## BaCaCu<sub>2</sub>P<sub>2</sub> (P-3m1)
r²SCAN results
abs. cross section per particle volume (small sphere in water, 400–700 nm): 9.9 μm²/μm³
abs. cross section per particle volume (small sphere in water, 700–1350 nm): 1.5 μm²/μm³